Calculated properties

one tin atom incorporated on the cobalt sublattice of CoAl at 4.1 Å below the Al/Co-terminated (110) face by rev-vdW-DF2 (remark: this method missed its lab check on pure metals) -> substitution energy (Sn taken from solid α-Sn, Co returned to ferromagnetic solid Co) 3.98 eV
Mg-doped, O-deficient anatase TiO$_2$ (2 Mg_Ti + 2 V_O in 8 f.u.), lowest arrangement found, stress-free, space group P21, the ideal anatase cell's axes a ≤ b, single domain at 0 K and fixed strain by r2SCAN+rVV10 with PBEsol's Born charges and ε∞ (remark: this method missed its lab check; the anatase cell is probably only metastable; the anatase cell is partly reconstructed) -> c-axis relative permittivity between −1 and +1 MV/cm 22.4, P$_{ind}$ (1 MV/cm, c axis, stiffer polarity) 1.89 μC cm⁻², stored energy density U for a 1 MV/cm field in the less polarizable sense of the c axis 0.94 J/cm³, field-induced polarization at 1 MV/cm along c (softer field polarity) 1.90 μC cm⁻², ESD at 1 MV/cm (along c, softer polarity) 0.95 J/cm³
TiSi2 (space group Fddd), Hf on Si's site, with a the shortest axis and c the longest by r2SCAN + defect scattering theory (remark: not checked against measurements) -> Δρ$_0$,avg/c in the dilute limit 30.9 μΩ cm per at.%, a-axis residual resistivity per atomic percent in the dilute limit 29.4 μΩ cm per at.%, specific residual resistivity along the b axis (dilute limit) 31.8 μΩ cm per at.%, out-of-plane (c-axis) residual resistivity per at.%, dilute limit 31.4 μΩ cm per at.%
gaseous GaCl(OEt), name: chloro(ethoxo)gallium by ωB97M-V//ωB97X-D3(BJ) -> contribution of gallium 4s atomic orbitals to the molecular orbital holding the excess electron in the relaxed anion 44 %, contribution of gallium 4p atomic orbitals to the molecular orbital holding the excess electron in the relaxed anion 20 %, contribution of chlorine 3p atomic orbitals to the molecular orbital holding the excess electron in the relaxed anion 18 %, contribution of oxygen 2p atomic orbitals to the molecular orbital holding the excess electron in the relaxed anion 9 %, rms radius of the added electron's orbital at the anion equilibrium geometry 2.0 Å
clean Ru(0001), reaction [C2H5O]* + HfCl4 → Cl* + [C2H5O]HfCl3 at a full inhibitor layer of ethanol (bound by EtOH → C2H5O* + ½ H2; 5.7 per nm²), 1.57 nm² cell by optB88-vdW//r2SCAN+rVV10 (remark: not checked against measurements; a lower path may exist; from a constrained structure, not a true saddle; the top may be a constrained point on the way into the layer) -> transition-state energy referenced to the reactants at infinite separation -0.22 eV
AlN(10-10), with one NH2 on each top Al and one H on each top N, after adsorbing 6.5 HCl per nm², removal of one surface atom as NH3(g), 0.93 nm² cell by RPBE//r2SCAN+rVV10 (remark: not checked against measurements; an upper bound) -> lowest removal energy found among the sites, with any ligands supplied by the surface 0.32 eV
gas-phase ion-pair formation e⁻ + Mo(NtBu)2H2 → Mo(NtBu)H2⁻ + NtBu⁺ (rearranged) + e⁻ by r2SCAN-D4//ωB97X-D3(BJ) (remark: not checked against measurements; the double hybrid and the other functionals disagree) -> reaction threshold energy from thermochemistry at 0 K 9.87 eV
amorphous Ta2O5 with 4.7 OH per nm², MoCl5 adsorbed on a full inhibitor layer of ethanol (bound by EtOH + OH* → C2H5O* + H2O; 4.7 per nm²), less one molecule per cell,, 1.27 nm² cell, gas at 10 Pa by transition-state theory on rev-vdW-DF2//r2SCAN+rVV10 (remark: not checked against measurements; it binds more strongly between the inhibitors; one patch of a glass that a learned potential made; rates may be too high at low temperature; the slab has a lower form; with estimated vibrations) -> log10 of the equilibrium fractional coverage by the intact molecule at 400 °C, ignoring reactions -6.9
titanium monosilicide (TiSi) (space group Pnma), one O atom captured by the Ti monovacancy, O next to 1 Si and 2 Ti, including the vacancy's formation, O taken from O2 gas, removed Ti referred to the pure element by r2SCAN+rVV10 on rescaled r2SCAN geometries (remark: not checked against measurements) -> solution energy without ZPE correction 1.08 eV, E$_{sol}$ incl. r2SCAN ZPE 1.10 eV
bare TiN(100), bis(ethylcyclopentadienyl)ruthenium adsorbed on a full inhibitor layer of trimethoxy(propyl)silane (bound by Si(nPr)(OMe)3 → SiC5H13O2* + CH3O*; 1.7 per nm²), less one molecule per cell,, 1.78 nm² cell by r2SCAN+rVV10 (remark: its electronic state is in doubt) -> shortest carbon–titanium distance, from the molecule to the surface 2.85 Å, h(Ru) of the precursor above the uppermost heavy atom of the unperturbed layer 0.3 Å, adsorbate net charge from Bader analysis -0.05 e
gas-phase dissociative electron attachment e⁻ + GeMeI3 → GeI3 + CH3⁻ by CCSD(T)//ωB97X-D3(BJ) (remark: not checked against measurements) -> reaction threshold energy from thermochemistry at 0 K 2.96 eV
dissociative electron capture by gaseous TaCl$_4$I to give TaCl$_3$I + Cl⁻ by r2SCAN-D4//ωB97X-D3(BJ) (remark: not checked against measurements) -> reaction threshold energy from thermochemistry at 0 K 0.15 eV
gas-phase reaction In(NMe2)(OiPr)2 → In(OiPr)2 + NMe2 by ωB97M(2)//PBE0-D3(BJ) (remark: not checked against measurements) -> bond dissociation enthalpy at 298 K 233.6 kJ mol⁻¹
H loss from adsorbed HCN to give CN* and H* on β-Mo$_2$N(001) with Mo/N termination by RPBE//rev-vdW-DF2 (remark: not checked against measurements) -> energy of reaction with all species adsorbed separately -0.16 eV
the gas-phase reaction Al(CH2CHCH2)Cl2 → AlHCl2 + CH2CCH2 by transition-state theory on r2SCAN-D4//PBE0-D3(BJ) with Lindemann falloff (remark: the same calculation in ωB97M-V missed its lab check on main-group rates; a bond opens before this saddle, over an unknown barrier) -> log10 of the upper limit to the rate constant in s⁻¹ at 300 °C in 100 Pa of N$_2$ -3.5
fluorinated ($\bar{1}$11) surface of monoclinic ZrO$_2$ with 18.0 F atoms per nm², reaction Zr(NMe2)2* + F* + HNMe2(g) → Zr(NMe2)3* + HF(g) at a top Zr atom (originally bonded to already come out onto the surface, 6.4 Å from its site, and has 6 F), in a rebuilt form of the surface, 1.33 nm² cell by rev-vdW-DF2//r2SCAN+rVV10 (remark: not checked against measurements; includes a rearrangement of the surface; the surface has many rebuilt forms, and lower ones may exist; the surface is metastable, as it has a lower form) -> reaction energy for uptake of the ligand 1.36 eV
Si(100)-(2×1), with one Cl on each dimer atom, etch step (*Si)2(*SiCl)Si• + CF4(g) → (*Si)2(*SiCl)SiF + CF3(g) (the dangling bond taking F from CF4), 1.18 nm² cell by HSE06-D3(BJ)//r2SCAN+rVV10 (remark: its k-points omit Γ, so the gap may be too wide) -> lowest unoccupied energy level of the slab relative to vacuum after the reaction step and removal of any gaseous product -4.66 eV
Al(C2H5)2(dmap) adsorbed on Al/Ni-terminated NiAl(110), dmap: 1-dimethylamino-2-propoxide by detailed balance with unit sticking on r2SCAN+rVV10//rev-vdW-DF2 (remark: the same calculation in rev-vdW-DF2 missed its lab check on binding energies) -> log₁₀ of the desorption rate coefficient in s⁻¹ at 200 °C 0.0, log₁₀ of the desorption rate coefficient in s⁻¹ at 300 °C 3.3, log₁₀ of the desorption rate coefficient in s⁻¹ at 400 °C 5.6
aqueous Si-O scission with F⁻ as the etching species (Si(OH)$_3$-OSi(OH)F$_2$ cluster for SiO$_2$), 3 further explicit waters, etchant at 1 mol/L, associative path by ωB97M-V/C-PCM//B3LYP-D4 (remark: this method missed its lab check) -> Gibbs energy of activation at 25 °C taken as the largest increase from the reactants or any preceding minimum 38.4 kJ mol⁻¹, log10 of the Eyring rate constant per bond (s⁻¹) at 25 °C and 1 M etchant 6.1
one Zn atom on free-standing graphene with a divacancy whose 4 rim atoms are alternately substituted by N and O by rev-vdW-DF2 on r2SCAN+rVV10 geometries (remark: the same calculation in r2SCAN+rVV10 missed its lab check) -> binding energy at the global-minimum site with respect to the free atom, positive if bound 0.48 eV, transition-state energy for penetration relative to the free atom -0.11 eV, most favorable site energy, adatom on the perfect sheet as reference -0.35 eV, energy change from an adatom on the pristine sheet to the transition state for crossing the sheet 0.02 eV
single gas-phase pair of neutral As and Au atoms, lowest electronic state found, spin-unrestricted by scalar-relativistic r2SCAN -> ⟨S²⟩ value at R = 0.8 Å 0.00, ⟨S²⟩ value at R = 0.9 Å 0.00, ⟨S²⟩ value at R = 1 Å 2.01, ⟨S²⟩ value at R = 1.1 Å 2.01, ⟨S²⟩ value at R = 1.2 Å 2.01, ⟨S²⟩ value at R = 1.3 Å 2.01
Pt(111) bearing 0.9 terrace Cl per nm², etch step *PtCl + *Cl → PtCl2(g) (the Pt is an adatom, and takes Cl from the terrace), 1.07 nm² cell by r2SCAN+rVV10 (remark: not checked against measurements; its electronic state is in doubt; the saddle may be that of another motion) -> E$_{act}$ 0.29 eV, reverse reaction barrier with the products still adsorbed 0.11 eV
zinc-blende Ge$_{0.5}$Si$_{0.5}$, K$_{\mathrm{Si}}$ defect by DFT-r2SCAN -> shortest K–Ge bond length, q = +1 2.74 Å, K dopant offset from the lattice site at q = +1 1.29 Å, shortest K–Ge bond length, q = 0 2.76 Å, K dopant offset from the lattice site at q = 0 1.34 Å, shortest K–Ge bond length, q = -1 2.77 Å, K dopant offset from the lattice site at q = -1 1.34 Å
reaction Mo(N(CH3)2)* + O* → Mo(CH3NCH2)* + OH* on Mo(321) by RPBE//rev-vdW-DF2 (remark: this method puts whole depositions too far uphill) -> energy of reaction with all species adsorbed separately 0.00 eV
aqueous cleavage of the Si-H bond of Si(OH)-H on an edge of a ten-atom cage cut from silicon and capped with H, as on a (100) face (a cluster model of silicon) by HF, 3 further explicit waters, etchant at 1 mol/L, associative path by LC-ωPBE-D3(BJ)/SMD//B3LYP-D4 (remark: this method missed its lab check) -> Gibbs energy of activation at 25 °C taken as the largest increase from the reactants or any preceding minimum 68.4 kJ mol⁻¹, log10 of the Eyring rate constant per bond (s⁻¹) at 25 °C and 1 M etchant 0.8
magnesium oxide (MgO), B$_{\mathrm{Mg}}$-F$_{\mathrm{O}}$, in its lowest form at each charge by DFT-r2SCAN (remark: the supercell may bias an open shell's anisotropy; not checked against measurements) -> minimum eigenvalue of the elastic dipole tensor P(q = +1), electron chemical potential at the VBM (positive for a defect that expands the host) -0.7 eV, intermediate principal double-force moment of the defect (elastic dipole, positive = expansive), charge +1, Fermi level at the top of the valence band 0.9 eV, most positive principal value of the elastic dipole tensor for charge state +1, Fermi level pinned at the VBM (positive for an expansive defect) 9.0 eV
amorphous Al2O3 with 7.2 F per nm², reaction Al(acac)* + F* + Hacac(g) → Al(acac)2* + HF(g) at a top Al atom (originally bonded to 2 O and 2 F), 1.11 nm² cell by rev-vdW-DF2//r2SCAN+rVV10 (remark: not checked against measurements; crowded by its periodic images; one patch of a glass that a learned potential made; the surface is metastable, as it has a lower form) -> reaction energy for uptake of the ligand 0.18 eV
amorphous multicomponent oxide with In, Ga and Zn cations in a mole ratio of 5:1:3, In atom (bonded to 5 O; 3.98 Å from the defect) at an O vacancy (charge 0; the missing O was bonded to 1 Ga and 2 Zn; nearest metals Ga at 1.6 Å, Zn at 1.7 Å, Zn at 1.7 Å, Zn at 3.0 Å and Zn at 3.2 Å) by DFT-r2SCAN (remark: such values missed their lab check, which had only other elements; a learned potential made the glass) -> ¹¹⁵In quadrupole coupling C_Q (eQV_zz/h) -204 MHz, electric-field-gradient (EFG) asymmetry η 0.52
the aqueous cleavage of the Y-O bond of Y(OH)2(H2O)-OY(OH)2(H2O) (a cluster model of Y2O3) by H3PO4, 3 further explicit waters, etchant at 1 mol/L, an alternative to the lowest path found, a path on which the metal first binds the new group by ωB97M-V/SMD//B3LYP-D4 (remark: this method missed its lab check; rough, as a constrained structure stands in for a saddle; the metal has fewer neighbors than in many solids, so may react far more easily than its film; the metal may hold too few waters; ωB97M-V's barriers on metals are below measured ones; forms with a further bridge, which can be much lower, were left out) -> Gibbs energy of activation at 25 °C taken as the largest increase from the reactants or any preceding minimum 57.9 kJ mol⁻¹
amorphous multicomponent oxide with In, Ga and Zn cations in a mole ratio of 1:1:2, O atom (bonded to 1 Ga and 2 Zn at 1.85 to 1.95 Å), defect-free, quenched sample 5 by LAK on r2SCAN geometries (remark: such values missed their lab check; a learned potential made the glass) -> ¹⁷O quadrupole coupling constant (C_Q) 3.98 MHz
single gas-phase pair of neutral Sc and Cs atoms, lowest electronic state found by scalar-relativistic r2SCAN -> energy gap between the two lowest electronic configurations found at 0.35 Å 0.97 eV, energy gap between the two lowest electronic configurations found at 0.6 Å 0.66 eV, energy gap between the two lowest electronic configurations found at 1 Å 0.11 eV, energy gap between the two lowest electronic configurations found at 1.1 Å 0.24 eV, energy gap between the two lowest electronic configurations found at 1.3 Å 0.23 eV, energy gap between the two lowest electronic configurations found at 1.4 Å 0.02 eV
indium arsenide (InAs) (space group F$\bar{4}$3m), antimony replacing arsenic at the intrinsic stacking fault on the (111) plane, charge 0 by r2SCAN (VASP) (remark: not checked against measurements; no larger than its uncertainty) -> change in the fault energy per 1% of sites (of the As sites, estimated for a dilute random solution) 0.1 mJ/m²